formula  symmetry  functional  energy of formation [eV per atom]
K2MnBr6  P4/mnc, #128  r2SCAN+rVV10  -1.35